Simulation summary

Crystal  Symmetry  Case  Functional  Remark  Result
FeAl  -  (110) film, about 8 Å thick, with V for the outermost Al  GGA-PBE  doubtful  mean nearest-neighbour (NN) spacing 2.429 Å; z_max − z_min of the atomic positions 6.077 Å; nearest-neighbour distance from a substitution site to the rest of the slab 2.359 Å
α-cristobalite-like CO2 (001) surface  No. 92  16.9 Å thick  GGA-PBE  -  mean nearest-neighbour (NN) spacing 1.354 Å; slab thickness between the outermost nuclei 17.02 Å; closest atom–atom distance 1.185 Å
wurtzite InSb (11-20) surface  -  4.5 Å thick  LDA  -  mean nearest-neighbour (NN) spacing 2.749 Å; slab thickness between the outermost nuclei 2.887 Å; closest atom–atom distance 2.749 Å
SnGeS2  No. 26  two-dimensional crystal, 1 ML  rev-vdW-DF2  -  mean nearest-neighbour (NN) spacing 2.482 Å; z_max − z_min of the atomic positions 2.791 Å; lattice constant a 3.862 Å; cell length b 4.278 Å
InAl2P2As  P3m1  (11-20) surface, 4.0 Å film  GGA-PBEsol  -  mean nearest-neighbour (NN) spacing 2.359 Å; slab thickness between the outermost nuclei 2.629 Å; closest atom–atom distance 2.300 Å
InCuSeS (010) surface  No. 9  11.9 Å thick  r²SCAN  -  mean nearest-neighbour (NN) spacing 2.351 Å; slab thickness between the outermost nuclei 10.35 Å; closest atom–atom distance 2.202 Å
Ga3AlAs3Sb  Cm  (010) surface, 4.1 Å film  GGA-PBEsol  -  mean nearest-neighbour (NN) spacing 2.439 Å; slab thickness between the outermost nuclei 3.064 Å; closest atom–atom distance 2.410 Å
TiZr2N3 (10-10) surface  No. 164  10.9 Å thick  GGA-PBEsol  -  mean nearest-neighbour (NN) spacing 2.102 Å; slab thickness between the outermost nuclei 9.698 Å; closest atom–atom distance 1.916 Å
PtRhO4 (010) surface  No. 65  12.8 Å thick  GGA-PBEsol  -  mean nearest-neighbour (NN) spacing 1.957 Å; slab thickness between the outermost nuclei 12.08 Å; closest atom–atom distance 1.917 Å
15R-ZnS  R3m  (11-20) surface, 5.7 Å film  GGA-PBEsol  -  mean nearest-neighbour (NN) spacing 2.263 Å; slab thickness between the outermost nuclei 4.068 Å; closest atom–atom distance 2.234 Å
ZrMg (11-20) surface  No. 166  6.1 Å thick  r²SCAN  -  mean nearest-neighbour (NN) spacing 2.937 Å; slab thickness between the outermost nuclei 4.537 Å; closest atom–atom distance 2.864 Å
ferroelectric LiTaO3  R3c  (11-20) surface, 10.4 Å film  GGA-PBE  -  mean nearest-neighbour (NN) spacing 1.906 Å; slab thickness between the outermost nuclei 9.829 Å; closest atom–atom distance 1.804 Å